Au₄GdSi₂ (space group P4₂/mmc, #131) by PBE+U -> largest single-site spin moment (m_max) 6.900 μB
NaCl-type silver(I) chloride, (001) biaxial strain, ε = +1% by PET-MAD-S 1.6 (machine-learned potential) -> E_strain 0.794 meV per atom, average in-plane stress (σ_xx + σ_yy)/2 (tensile > 0) 0.568 GPa